First-principles data

When tetragonal Co3Ga2Al (space group No. 123) is calculated with r²SCAN, the lowest plasmon frequency is 18.81 eV and the hyperbolic bandwidth is 0.00 eV.

When 1T-palladium disulfide is calculated with r2SCAN+rVV10, the lowest plasmon frequency is 4.24 eV and the extent of the optically clear region above the plasmon energy is 0.00 eV.